DFT results

formula  symmetry  method  volume [Å³ per atom]
Co2GaGe  Fm-3m  DFT-r2SCAN  11.8